Crystal; Case; Theory; Remark; Result
hydrogen-terminated silicon (100) in the 2×1 reconstruction (one H at each end of every dimer); one impact of a neutral 5 eV H atom, at normal incidence onto a 0 K slab, aimed 0.1 Å from the highest Si, flight line 0.58 Å from H (1.4 Å above the top) and 0.10 Å from Si (at the top), depth below the top host atom, heights above it negative; r2SCAN molecular dynamics; "the total energy wasn't well conserved; one trajectory, not a mean"; "potential energy change at 85 fs 1.31 eV; potential energy change at 205.3 fs 2.58 eV"
α-cristobalite SiO2(101) (4.9 F/nm²) with 0.6 HF/nm² added; recoil ejection of OH from the surface, 1.63 nm² cell, 0 K, one simulation of a 8.219 eV kick along the outward normal to the whole OH unit, which is anchored by 1 O-Si bond and whose O sits 0.61 Å below the top atom; r2SCAN molecular dynamics; -; "potential energy change at 5.74 fs 1.37 eV; potential energy change at 12.31 fs 3.15 eV; potential energy change at 20.28 fs 4.73 eV; potential energy change at 31.49 fs 5.88 eV; potential energy change at 47.81 fs 6.36 eV; potential energy change at 70.31 fs 6.90 eV"